Simulation summary

Calculations on a free-standing (100) film of 8 cation layers cut from tetragonal (P42/nmc) ZrO2 (indexed on a 3.6 × 3.6 × 5.2 Å cell, with 1 × (3 O replaced by 2 N) on each face per 37 Å² cell) with r2SCAN+rVV10 (remark: not checked against measurements; it may have no barrier to the lower form; rough, as the bare film leaves this phase; only metastable) yield an energy to replace 3 O of the bare film with 2 N, using NH3 and producing H2O (negative if favored) of 5.016 eV.
Calculations on a free-standing (112) film of 8 cation layers cut from tetragonal (P42/nmc) Hf0.5Zr0.5O2 (indexed on a 3.6 × 3.6 × 5.2 Å cell, Hf and Zr in alternate planes, with 1 H2O taken up on each face per 37 Å² cell) with r2SCAN on r2SCAN+rVV10 geometries (remark: the same calculation in r2SCAN+rVV10 missed its lab check; it may have no barrier to the lower form; rough, as the bare film leaves this phase; only metastable) yield a total-energy change on adsorption per H2O added to the pristine slab (negative if stabilizing) of -1.932 eV.
Calculations on a free-standing (100) film of 8 cation layers cut from tetragonal (P42/nmc) HfO2 (indexed on a 3.6 × 3.6 × 5.2 Å cell, with 2 H2O taken up on each face per 37 Å² cell) with r2SCAN+rVV10 (remark: this method missed its lab check; rough, as the bare film leaves this phase) yield a total-energy change on adsorption per H2O added to the pristine slab (negative if stabilizing) of -1.563 eV.